Simulation summary

Cd2HgZn3S6 [P3m1, trigonal], neutral antisite mercury on the zinc sublattice (Hg_Zn) (site 2 of 3), pure-element reservoirs, 36-atom supercell | DFT (PBEsol) | E_form 1.16 eV
(100)-oriented AuSn5Sb4 surface [I4/mmm, tetragonal], 6.4 Å thick film | HSE06 hybrid DFT (remark: doubtful) | work function Φ 4.50 eV